Q: What does rev-vdW-DF2 give for GaOBr (Pmmn) (remark: doubtful)?
A: The hole mass (harmonic mean over directions) is 1.244 m_e.

Q: What does PBEsol give for Ba3ZrTi2O9 (Amm2) (6 GPa) (remark: doubtful)?
A: The hole mass (harmonic mean over directions) is 1.318 m_e.

Task: estimate the r²SCAN result for Zn2SiO4 (I4/mmm) (remark: doubtful).
Answer: hole mass (harmonic mean over directions) 1.595 m_e

Task: estimate the PBEsol result for LiCa2AgCl6 (R3) (at 0.5 GPa) (remark: doubtful).
Answer: hole mass (harmonic mean over directions) 3.456 m_e

Q: What does AM05 give for CdAlInS2Te2 (C2)?
A: The hole mass (harmonic mean over directions) is 0.354 m_e.

Task: estimate the HSE06+D3 result for OCl2 (I4_1/amd) (remark: doubtful).
Answer: hole mass (harmonic mean over directions) 4.428 m_e

Q: What does PBEsol give for AgGaTe2 (I-42d) (uniaxial strain ε = +1% along [110]) (remark: doubtful: the gap is so narrow that the bands may be inverted)?
A: The hole mass (harmonic mean over directions) is 0.076 m_e.

Task: estimate the r²SCAN result for ordered GaTa0.25Nb0.75O4 (C2) (-3.6% [001] uniaxial strain, lateral dimensions fixed) (remark: doubtful).
Answer: hole mass (harmonic mean over directions) 1.605 m_e

Q: What does OFR2 give for C2H10N2OTe3W (P2_1/c)?
A: The hole mass (harmonic mean over directions) is 1.270 m_e.

Task: estimate the r²SCAN+SOC result for NiPtO4 (P-3m1) (uniaxial strain ε = -3% along [0001]).
Answer: hole mass (harmonic mean over directions) 2.508 m_e

Task: estimate the LMBJ result for BeZn2SeTe2 (P3m1).
Answer: hole mass (harmonic mean over directions) 0.353 m_e

Q: What does r²SCAN give for LiLu2NbO6 (P2_1/c) (biaxially strained by -1.6% in the (010) plane) (remark: doubtful)?
A: The hole mass (harmonic mean over directions) is 2.868 m_e.

Q: What does r²SCAN give for ordered Cu2Cd0.5Hg0.5Cl4 (Amm2) (at the lattice parameters of Cu4CdHgBr8)?
A: The hole mass (harmonic mean over directions) is 1.203 m_e.

Q: What does r²SCAN+D3(BJ) give for C2H6N10O2 (P-1) (4.5 GPa) (remark: doubtful: two programs disagree under rVV10)?
A: The hole mass (harmonic mean over directions) is 2.382 m_e.

Task: estimate the mBEEF result for CoAsO4 (Pnc2).
Answer: hole mass (harmonic mean over directions) 2.526 m_e

Q: What does PBEsol give for Tl2PbBr4 (C2/m)?
A: The hole mass (harmonic mean over directions) is 0.387 m_e.